Computed values

r2SCAN meta-GGA predicts that substitutional Ag on the Pt site (next to 3 Pt and 3 Te) in mitrofanovite Pt3Te4 (#166) (1/12 substitution) has a density of states within about 0.4 eV of the Fermi level of 0.318 states/eV per atom.
AM05 gives Se substituting for P in Ga6N3P2As (C222) (1 in 4) (remark: doubtful: it includes the strain energy of another functional's geometry) a substitution energy of 0.58 eV.
HSE06 hybrid DFT predicts that substitutional Co on the Al site in AlHf3N (#63) (1/6 substitution) has a substitution energy of 1.47 eV.
r2SCAN meta-GGA gives substitutional Cu on the Cd site (site 1 of 6) in Cd8S5SeTe2 (#25) (1/16 substitution) a substitution energy of 1.41 eV.